PBEsol ΔSCF on HSE06 geometries run on heterostructure of SiO2 on 4H-SiC with (1-100) substrate orientation, Si atom (bonded to 3 C at 1.83 to 1.88 Å and 1 Si at 2.25 Å; bonded to the added Si; 1.3 Å into the 4H-SiC from the interface) at Si on C's site (charge 0; 0.2 Å into the amorphous SiO2 from the interface) in a stack (remark: atoms' shifts narrowly missed their lab check; one small model of the interface; the frozen core made Si's shifts 12% too large in test molecules) finished: Si 2p core-level shift relative to the mean binding energy inside defect-free 4H-SiC = -0.64 eV, initial-state part of ΔE_B(Si 2p) w.r.t. the mean E_B of interior sites in 4H-SiC with the defect absent = -0.61 eV, final-state contribution to the Si 2p core-level shift relative to the mean line inside defect-free 4H-SiC = -0.03 eV
r2SCAN+rVV10 on rescaled rev-vdW-DF2 geometries run on outward diffusion of Cl at the Si/Ti-terminated Ti5Si3(0001) surface, 2.1 Cl atoms/nm², from its most stable site 2.15 to 4.3 Å deep to that up to 2.15 Å deep (remark: not checked against measurements; the slab may have a lower magnetic state) finished: overall activation energy (no ZPE) = 3.47 eV
r2SCAN+rVV10 on rev-vdW-DF2 geometries run on adsorbate-free Ir(111) surface, ordered monolayer of the carboxylic acid C5H10O2 (R-COOH → RCOO* + ½ H2, R = butyl), grafting density 3.93 molecules/nm², 1 per simulation cell (remark: this kind of calculation missed its lab check; such changes were mostly too negative) finished: work function shift ΔΦ on coating = -2.04 eV
LAK on r2SCAN geometries run on amorphous InGaZnO_x (In/Ga/Zn molar ratio 10/1/1), O atom (bonded to 2 In and 1 Ga; 2.74 Å from the defect) at an O vacancy with one H 2.1 Å away (charge -1; as H on metal; the missing O was bonded to 3 In and 1 Zn; the metals nearest to the vacant site are In at 1.6 Å, In at 1.8 Å, Zn at 2.4 Å, In at 2.8 Å and In at 3.5 Å) (remark: such values missed their lab check; a learned potential made the glass; it may ionize in a larger cell; metals trap two of the electrons, and in HSE06 such forms are almost never as stable as charge +1) finished: electric quadrupole coupling constant C_Q of the O-17 nucleus = 3.45 MHz
DD-r2SCAN run on tetragonal germanium(IV) oxide, point defect Os_Ge, charge-state-specific ground-state geometry (remark: the supercell may bias an open shell's anisotropy; not checked against measurements) finished: lowest principal elastic dipole moment at charge 0 (positive sign: defect expands the lattice) = 5.2 eV, intermediate eigenvalue of the elastic dipole tensor in charge state 0 (positive for lattice expansion) = 9.8 eV, largest principal value of the elastic dipole tensor in charge state 0 (positive for lattice expansion) = 16.8 eV
HSE06 ΔSCF on r2SCAN+rVV10 geometries run on α-cristobalite SiO2(101) with 4.9 single silanols per nm², Ta atom (bonded to 5 Br, and to O of the surface) of intact adsorbed TaBr5, coverage 0.61 per nm² (remark: its lab check passed, but had no case like this; its calibration, in a metal, may not carry over; less sure for a transition metal in a compound) finished: Ta 4f7/2 BE (vs. E_vac of the adsorbate-free surface, one-point calibration to experiment) = 32.34 eV
r²SCAN run on an extra Sb atom in amorphous ZrB2, relaxed from the largest voids, mean over sites (remark: this method missed its lab check; a learned potential made the glass; some hops end in hardly any well; single hops understate the barrier to diffusion) finished: E_m of the easiest single hop = 2.60 eV, transition-state solution energy for the easiest hop, relative to bulk antimony = 4.83 eV
HISS run on wurtzite gallium mononitride, (In_Ga–V_Ga) defect complex, net magnetization 2 μB (q = +1), 3 μB (q = 0) (remark: the same atoms are lower as another defect; may be a broken-symmetry spin state; the spin is unsure; such values missed their lab check) finished: emission bandwidth at 0 K for hole capture by a center of charge 0 = 0.40 eV
HSE run on α-molybdenum(IV) telluride, point defect Ir_Mo finished: zero-phonon transition energy for hole capture by the q = -1 defect = 0.82 eV, d_FC (hole capture, initial charge state -1) = 0.19 eV, avg. phonon energy (h⁺ capture at q = -1) = 11 meV, lower-bound Huang-Rhys factor for capture of a hole by the defect with charge -1 = 17.1, classical barrier height E_b for nonradiative h⁺ capture at q = -1 = 0.50 eV, PL band maximum ħω_max for radiative capture of a VBM hole in charge state -1 = 0.62 eV
ωB97M-V with measured sublimation enthalpies run on the reaction MoCp2Cl2(g) + 2 AlH3(N(CH3)3)(g) → Mo(s) + 2 AlCl(g) + 2 N(CH3)3(g) + 5/2 CH2CHCCH(g) + 3 H2(g) (remark: this method missed its lab check) finished: change in enthalpy on reaction, ΔH, at 298 K = 6.39 eV
RPBE-D3//r2SCAN+rVV10 run on CF4 adsorbed on hydroxylated wurtzite ZnO(0001), with 5.6 bridging OH per nm², coverage 0.92 per nm², intact (remark: not checked against measurements; the slab has an unscreened polarization field) finished: adsorption energy E_ads (negative = exothermic) = -0.15 eV
r2SCAN+rVV10 run on magnesium- and tin-codoped wurtzite GaN, with 12.5% and 12.5% of cation sites occupied, respectively, zero stress, one Ga36Mg6Sn6N48 special quasirandom structure (SQS) (remark: this method missed its lab check) finished: ε_∞,⊥ = 5.64, high-frequency relative permittivity ε_∞ along c = 5.87